{"formula": "trigonal MgCdPI", "sg": "P3m1", "case": "-1% biaxial strain in the (0001) plane, indexed on the ordered cell", "xc": "RPBE", "remark": "doubtful", "computed largest energy gap near the Fermi level [eV]": 0.690}
{"formula": "ordered BiSbSe0.5Te2.5", "case": "neutral tellurium vacancy (V_Te) (next to 2 Bi and 1 Sb) in a sheet, supercell size: 20 atoms", "xc": "hybrid DFT (HSE06)", "computed largest energy gap near the Fermi level [eV]": 0.556, "computed gap between the highest occupied and lowest unoccupied levels [eV]": 0.556}
{"formula": "monoclinic GaAl5N6", "sg": "Cm", "case": "neutral aluminum self-interstitial (Al_i), supercell size: 36 atoms", "xc": "DFT-PBE", "computed largest energy gap near the Fermi level [eV]": 1.154, "computed gap between the highest occupied and lowest unoccupied levels [eV]": 0.398}
{"formula": "zinc-blende ZnS", "sg": "F-43m", "case": "phosphorus substituting for sulfur (P_S), 25% P doping", "xc": "PBE+D3", "computed largest energy gap near the Fermi level [eV]": 1.992, "computed gap between the highest occupied and lowest unoccupied levels [eV]": 0.000, "measured": "undoped ZnS (sphalerite, F-43m): band gap = 3.6 eV"}
{"formula": "WSSe", "case": "two-dimensional structure", "xc": "HSE06@PBE", "computed largest energy gap near the Fermi level [eV]": 2.293, "computed gap between the highest occupied and lowest unoccupied levels [eV]": 2.293}
{"formula": "cubic Na3AsSe3", "sg": "P213", "case": "iodine substituting for selenium (I_Se), 1 out of 12", "xc": "PBEsol0", "remark": "doubtful", "computed largest energy gap near the Fermi level [eV]": 2.037}
{"formula": "In3Al2P4Sb", "sg": "P1", "xc": "r2SCANh", "computed largest energy gap near the Fermi level [eV]": 1.328, "computed gap between the highest occupied and lowest unoccupied levels [eV]": 1.328}
{"formula": "monoclinic Al6PAs5", "sg": "Cm", "xc": "PBE+D3(BJ)", "computed largest energy gap near the Fermi level [eV]": 1.521, "computed gap between the highest occupied and lowest unoccupied levels [eV]": 1.521}
{"formula": "monoclinic SnSi5Ge6", "sg": "C2", "case": "antimony substituting for tin (Sb_Sn), 1 out of 4", "xc": "DFT (r2SCAN)", "computed largest energy gap near the Fermi level [eV]": 0.726, "computed gap between the highest occupied and lowest unoccupied levels [eV]": 0.000}
{"formula": "InGa3B2P6", "sg": "P3m1", "case": "Al substituting for Ga (site 2 of 3), 1 in 9", "xc": "HSE06@PBE", "computed largest energy gap near the Fermi level [eV]": 0.917, "computed gap between the highest occupied and lowest unoccupied levels [eV]": 0.917}
{"formula": "monoclinic ordered Ga0.8Al0.2P", "sg": "Cm", "case": "arsenic substituting for phosphorus (As_P) (site 4 of 5), 1 out of 15", "xc": "HSE06@PBE", "computed largest energy gap near the Fermi level [eV]": 2.205, "computed gap between the highest occupied and lowest unoccupied levels [eV]": 2.205}
{"formula": "orthorhombic Si2N2O", "sg": "Cmc21", "xc": "AM05", "computed largest energy gap near the Fermi level [eV]": 5.162, "computed gap between the highest occupied and lowest unoccupied levels [eV]": 5.162}